Simulation summary

compound  symmetry  theory  K_0 [GPa]
CrPS3  Pnma  r2SCAN+rVV10  29